Computed values

compound; system; theory; average DOS within approximately ±0.4 eV of the Fermi level [states/eV per atom]
MAX-phase CGaMo2; W-on-Mo substitution (WMo), dopant: W, 25%; DFT (PBEsol); 0.567